First-principles data

Within DFT (PBEsol), spinel Rh₂MgO₄ [Fd3̄m, No. 227] (carriers: electrons, per-atom: 0.05) is found to have a superconducting temperature with 0.05 electrons per atom of 1.3 K, a superconducting temperature by anisotropic theory with 0.05 electrons per atom of 1.2 K, an electron-phonon coupling λ with 0.05 electrons per atom of 0.38 and a logarithmic mean energy of the phonons that couple with 0.05 electrons per atom of 38.0 meV.